Computed values

amorphous indium zinc oxide with an atomic In:Zn ratio of 2:1, In atom (bonded to 5 O at 2.04 to 2.17 Å) (the higher in coupling of 2 such), quenched sample no. 6, free of defects / LAK on r2SCAN geometries (remark: such values missed their lab check, which had only other elements; a learned potential made the glass) / QCC C_Q for In-115 116 MHz
amorphous indium gallium oxide with an atomic In:Ga ratio of 2:1, In atom (bonded to 6 O at 2.10 to 2.27 Å), quenched sample no. 5, free of defects / LAK on r2SCAN geometries (remark: such values missed their lab check, which had only other elements; a learned potential made the glass) / QCC C_Q for In-115 225 MHz
amorphous indium zinc oxide with an atomic In:Zn ratio of 5:1, In atom (bonded to 6 O at 2.13 to 2.30 Å), quenched sample no. 5, free of defects / r2SCAN with semicore states (remark: such values missed their lab check, which had only other elements; a learned potential made the glass) / QCC C_Q for In-115 153 MHz
amorphous indium gallium oxide with an atomic In:Ga ratio of 3:1, In atom (bonded to 6 O at 2.09 to 2.25 Å) (the higher in coupling of 2 such), quenched sample no. 6, free of defects / r2SCAN with semicore states (remark: such values missed their lab check, which had only other elements; a learned potential made the glass) / QCC C_Q for In-115 160 MHz
amorphous In-Ga-Zn oxide (In:Ga:Zn = 3:2:1), In atom (bonded to 6 O; 3.99 Å from the defect) at an O vacancy holding one H (charge -1; as H on metal; the missing O was bonded to 2 In, 1 Ga and 1 Zn; nearest metals Zn at 1.8 Å, Ga at 2.0 Å, In at 2.2 Å, In at 2.6 Å and In at 3.3 Å) / r2SCAN (remark: such values missed their lab check, which had only other elements; a learned potential made the glass; it may ionize in a larger cell; metals trap two of the electrons, and in HSE06 such forms are almost never as stable as charge +1; includes a lasting rearrangement of the glass) / QCC C_Q for In-115 127 MHz / asymmetry parameter η of the electric field gradient tensor 0.31
amorphous InGaZnO_x (In/Ga/Zn molar ratio 10/1/1), In atom (bonded to 5 O; 3.65 Å from the defect) at an O vacancy with one H 2.6 Å away (charge -1; as H on metal; the missing O was bonded to 3 In; the metals nearest to the vacant site are In at 1.9 Å, In at 2.2 Å, In at 2.3 Å, In at 2.9 Å and Zn at 3.2 Å) / HSE06 on r2SCAN geometries (remark: such values missed their lab check, which had only other elements; a learned potential made the glass; it may ionize in a larger cell; metals trap two of the electrons, and in HSE06 such forms are almost never as stable as charge +1) / QCC C_Q for In-115 -154 MHz